{"formula": "gas-phase reaction Ir(iPr-amd)(chd) → Ir(iPr-amd) + chd", "case": "chd: 1,3-cyclohexadiene, iPr-amd: N,N'-diisopropylacetamidinato", "xc": "CCSD(T)//PBE0-D3(BJ)", "remark": "not checked against measurements", "bond strength as the dissociation enthalpy at T = 298 K [kJ mol⁻¹]": 420.7}
{"formula": "the gas-phase reaction ScCl2(hmds) → ScCl2 + hmds", "case": "hmds: bis(trimethylsilyl)amido", "xc": "CCSD(T)//PBE0-D3(BJ)", "remark": "not checked against measurements", "bond strength as the dissociation enthalpy at T = 298 K [kJ mol⁻¹]": 518.2}
{"formula": "gas-phase reaction Bi(OEt)3 → Bi(OEt)2 + OEt", "xc": "CCSD(T)//PBE0-D3(BJ)", "remark": "not checked against measurements", "bond strength as the dissociation enthalpy at T = 298 K [kJ mol⁻¹]": 280.7}
{"formula": "gas-phase reaction MoCl5(NHtBu) → MoCl5 + NHtBu", "xc": "CCSD(T)//PBE0-D3(BJ)", "remark": "not checked against measurements", "bond strength as the dissociation enthalpy at T = 298 K [kJ mol⁻¹]": 160.7}
{"formula": "gas-phase reaction Mg(acac)2(OMe2) → Mg(acac)2 + Me2O", "case": "acac: acetylacetonato", "xc": "CCSD(T)//PBE0-D3(BJ)", "remark": "not checked against measurements", "bond strength as the dissociation enthalpy at T = 298 K [kJ mol⁻¹]": 47.3}
{"formula": "gas-phase reaction SnF4(C2H4) → SnF4 + C2H4", "xc": "ωB97M(2)//PBE0-D3(BJ)", "remark": "not checked against measurements; a ligand is only loosely held", "bond strength as the dissociation enthalpy at T = 298 K [kJ mol⁻¹]": 31.2}
{"formula": "gas-phase reaction TiCp(OMe)3 → TiCp(OMe)2 + OMe", "xc": "r2SCAN-D4//PBE0-D3(BJ)", "remark": "not checked against measurements", "bond strength as the dissociation enthalpy at T = 298 K [kJ mol⁻¹]": 351.9}
{"formula": "gas-phase reaction Cr(PF3)3 → Cr(PF3)2 + PF3", "xc": "PBE0-D3(BJ)", "remark": "this method missed its lab check; a ground state's spin is unsure", "bond strength as the dissociation enthalpy at T = 298 K [kJ mol⁻¹]": 110.4, "molar reaction entropy Δ_rS_m at 298 K and 1 bar [J/(mol K)]": 156}
{"formula": "gas-phase reaction YCl2(NH2) → YCl2 + NH2", "xc": "ωB97M-V//PBE0-D3(BJ)", "remark": "not checked against measurements", "bond strength as the dissociation enthalpy at T = 298 K [kJ mol⁻¹]": 428.6, "Gibbs free energy of reaction at 298 K and 1 bar [kJ mol⁻¹]": 383, "Gibbs free energy of reaction at 500 K and 1 bar [kJ mol⁻¹]": 352, "Gibbs free energy of reaction at 700 K and 1 bar [kJ mol⁻¹]": 321}
{"formula": "gas-phase reaction InMe2(OH) → InMe(OH) + Me", "xc": "CCSD(T)//PBE0-D3(BJ)", "remark": "not checked against measurements", "bond strength as the dissociation enthalpy at T = 298 K [kJ mol⁻¹]": 258.4}
{"formula": "the gas-phase reaction GeH2(PH3) → GeH2 + PH3", "xc": "r2SCAN-D4//PBE0-D3(BJ)", "remark": "not checked against measurements", "bond strength as the dissociation enthalpy at T = 298 K [kJ mol⁻¹]": 104.7}
{"formula": "gas-phase reaction MoCl5(OMe2) → MoCl5 + Me2O", "xc": "ωB97M-V//PBE0-D3(BJ)", "remark": "this method missed its lab check", "bond strength as the dissociation enthalpy at T = 298 K [kJ mol⁻¹]": 63.6, "Gibbs free energy of reaction at 298 K and 1 bar [kJ mol⁻¹]": 18, "Gibbs free energy of reaction at 500 K and 1 bar [kJ mol⁻¹]": -13, "Gibbs free energy of reaction at 700 K and 1 bar [kJ mol⁻¹]": -44}
{"formula": "gas-phase reaction CoCl2(OMe2) → CoCl2 + Me2O", "xc": "PBE0-D3(BJ)", "remark": "this method missed its lab check", "bond strength as the dissociation enthalpy at T = 298 K [kJ mol⁻¹]": 76.0, "molar reaction entropy Δ_rS_m at 298 K and 1 bar [J/(mol K)]": 125}
{"formula": "gas-phase reaction AlH3(AsH3) → AlH3 + AsH3", "xc": "r2SCAN-D4//PBE0-D3(BJ)", "remark": "this method missed its lab check", "bond strength as the dissociation enthalpy at T = 298 K [kJ mol⁻¹]": 51.0}
{"formula": "gas-phase reaction SiF(OMe)3 → SiF(OMe)2 + OMe", "xc": "ωB97M-V//PBE0-D3(BJ)", "remark": "not checked against measurements", "bond strength as the dissociation enthalpy at T = 298 K [kJ mol⁻¹]": 520.2, "Gibbs free energy of reaction at 298 K and 1 bar [kJ mol⁻¹]": 464, "Gibbs free energy of reaction at 500 K and 1 bar [kJ mol⁻¹]": 424, "Gibbs free energy of reaction at 700 K and 1 bar [kJ mol⁻¹]": 385}
{"formula": "the gas-phase reaction Rh(hfac)(chd) → Rh(chd) + hfac", "case": "chd: 1,3-cyclohexadiene, hfac: hexafluoroacetylacetonato", "xc": "CCSD(T)//PBE0-D3(BJ)", "remark": "not checked against measurements; a structure keeps a stray imaginary mode", "bond strength as the dissociation enthalpy at T = 298 K [kJ mol⁻¹]": 499.7}